First-principles data

Formula & Symmetry & System & Method & Result \\
\hline
AlRuIrO6 & P-31c, No. 163 & 193Ir Mössbauer resonance & DFT (r2SCAN) & quadrupole splitting (Ir) 3.49 mm/s; field gradient Vzz (Ir) 22.6 ×10²¹ V/m²; field gradient's asymmetry (Ir) 0.00 \\
YIrB & P-6m2 & 193Ir Mössbauer spectrum & DFT (r2SCAN) & quadrupole splitting (Ir) -1.20 mm/s; field gradient Vzz (Ir) -7.79 ×10²¹ V/m²; field gradient's asymmetry (Ir) 0.00 \\
Nb4AuB2S & P-6m2 & 197Au Mössbauer spectrum & DFT (r2SCAN) & quadrupole splitting (Au) -4.02 mm/s; field gradient Vzz (Au) -37.9 ×10²¹ V/m²; field gradient's asymmetry (Au) 0.00 \\
TaNbIr2 & P4/mmm, No. 123 & 193Ir Mössbauer resonance & DFT (r2SCAN) & quadrupole splitting (Ir) 0.67 mm/s; field gradient Vzz (Ir) 4.33 ×10²¹ V/m²; field gradient's asymmetry (Ir) 0.00 \\